AM05 run on Sn7Ge3Si4 (P1), neutral Ge vacancy (site 1 of 3), 42-atom cell, from the pure elements (remark: doubtful: it includes the strain energy of another functional's geometry) finished: ΔEf = 1.77 eV
DFT (r2SCAN) run on Cu3Zr (P6_3/mmc), (0001) facet, 6.3 Å thick film finished: DOS within ~0.2 eV of EF = 0.936 states/eV per atom
SevenNet-0 (machine-learned potential) run on Ta6Nb5 (C2/m), (100) surface, 17.6 Å film finished: specific surface energy = 2.64 J/m^2
DFT-PBEsol run on HfZrVS6, Cr substituting for V in a sheet, 1 in 4 finished: net spin magnetic moment per cell = 5.033 μB, largest atomic spin magnetic moment = 2.473 μB
hybrid DFT (HSE06) run on CdHgSe3Zn (P3m1) finished: computed largest gap near EF = 0.820 eV, computed energy gap between occupied and unoccupied states = 0.820 eV
DFT-PBEsol run on Ag3Hg2In3Se8 (P-4) finished: cell volume per atom = 27.7 Å³ per atom
SevenNet-0 (machine-learned potential) run on post-perovskite GeMgO3, (110) facet, 5.4 Å thick film finished: specific surface energy = 1.03 J/m^2
DFT (r2SCAN) run on Ag3Ca4Rh (R-3m), (10-10) facet, 4.4 Å thick film finished: work function Φ = 2.58 eV
r2SCAN+rVV10 run on Ca2CoTeO6 (P21/c), (010) surface, 5.6 Å film finished: E_vac − E_CBM = 4.87 eV
DFT (r2SCAN) run on BiLaY (P4/nmm), neutral missing La atom, relative to the pure elements, supercell of 24 atoms finished: ΔEf = 2.61 eV
DFT (r2SCAN) run on Ag4CaSr3 (P4/mmm) finished: DOS within ~0.4 eV of EF = 0.680 states/eV per atom
DFT-PBEsol run on HgMg2Te4Zn (P3m1), (11-20) facet, 6.7 Å thick film finished: E_vac − E_CBM = 3.62 eV
DFT (r2SCAN) run on La3ZnN (R-3c), (11-20) surface, 7.0 Å film finished: mean nearest-neighbour distance = 2.529 Å, film thickness measured between the outermost atomic centers = 5.800 Å, shortest nearest-neighbor distance = 2.209 Å
vdW-DF2 run on In3NiSn2Y3 (P-62m), (10-10) facet, 13.0 Å thick film (remark: doubtful: it includes the strain energy of another functional's geometry) finished: specific surface energy = 0.52 J/m^2
DFT-PBEsol run on PbSe5Sr4 (I4/m) finished: lowest optical-branch frequency at the BZ center (negative for an imaginary mode) = 45.52 cm⁻¹
DFT-PBEsol run on Pb5S3Se3Sn (P3m1), N incorporated on the S sublattice (site 1 of 3), site fraction 1/9 (remark: doubtful) finished: net spin magnetic moment per cell = 0.253 μB, largest atomic spin magnetic moment = 0.027 μB
DFT (r2SCAN) run on MnNb8 (I4/mmm), (100) facet, 9.7 Å thick film finished: DOS within ~0.2 eV of EF = 1.040 states/eV per atom
DFT-PBEsol run on Sn3Ge6Si (Cm), Al substituting for Sn (site 1 of 3), 1 in 9 finished: energy of substitution = 0.16 eV
PET-OMAD-S (machine-learned potential) run on BaScZn2 (P4/mmm) finished: bulk modulus K = 43 GPa
DFT (LDA) run on MgO7Zn6 (Imm2) finished: computed largest gap near EF = 0.834 eV, computed energy gap between occupied and unoccupied states = 0.834 eV
DFT (r2SCAN) run on defect chalcopyrite Al2HgS4, neutral missing Al atom (site 1 of 2), relative to the pure elements, supercell of 35 atoms finished: ΔEf = 7.21 eV
HSE06+D3(BJ) run on Ga2In2S3Te3 (Cm) (remark: doubtful) finished: optical constant k at λ = 193 nm = 2.322
hybrid DFT (HSE06) run on Hf6PtIn2 (P-62m), neutral In interstitial, 27-atom cell, from the pure elements (remark: doubtful: it includes the strain energy of another functional's geometry) finished: ΔEf = 3.78 eV
DFT (r2SCAN) run on NPdTi2 (P6_3/mmc), (11-20) facet, 4.4 Å thick film finished: DOS within ~0.2 eV of EF = 0.755 states/eV per atom